First-principles data

first intermediate of oxidative wet etching of GaAs by H2O2, modelled as aqueous oxidation of the Ga-As bond of the cluster Ga(OH)2(H2O)-AsH2, 1 further explicit water, etchant at 1 mol/L, multistep oxidation; at this point: with the bond whole and a new group other than water on the metal / B3LYP-D4/C-PCM / r(Ga–As_leaving): 2.419 Å